Calculated properties

BiTl3Se3 in R3m, rhombohedral; r2SCAN meta-GGA (remark: doubtful); mean κ_lat (T = 300 K): 0.251 W m⁻¹ K⁻¹; κL (⊥ c, 300 K): 0.272 W m⁻¹ K⁻¹; lattice thermal conductivity in the c direction at 300 K: 0.210 W m⁻¹ K⁻¹; isotopically pure lattice thermal conductivity κ_pure at 300 K, averaged over x, y and z: 0.252 W m⁻¹ K⁻¹
Al3PAsSb in Cm, monoclinic; r2SCAN meta-GGA (remark: doubtful); harmonic average of the effective mass of holes over crystal directions: 0.404 m0
CdSiP2 chalcopyrite, -0.5% (001) biaxial strain; PET-OMat-S (machine-learned potential); V/N: 21.6 Å^3/atom
HgTi2Cl4 in C2/m, monoclinic; PET-OMAD-S+D3(BJ) (machine-learned potential); V/N: 22.3 Å^3/atom
AlCd2LiO4 in I-42m, tetragonal; MACE-MPA-0 (machine-learned potential); V/N: 13.7 Å^3/atom
YTiAg4 in Cmmm; r2SCAN+SOC; density of states within about 0.2 eV of the Fermi energy: 0.381 states/eV per atom; largest on-site spin moment: 0.971 μ_B; largest orbital moment magnitude on any atom: 0.004 μ_B
RuAgZnSn in F-43m; MACE-MPA-0 (machine-learned potential); V/N: 16.4 Å^3/atom
Li2Na2SSe in P4mm, tetragonal; DFT (PBEsol); Voigt–Reuss–Hill shear modulus: 22.39 GPa; VRH Young's modulus: 55.18 GPa; C11: 72.23 GPa; C12: 7.23 GPa; C13: 22.29 GPa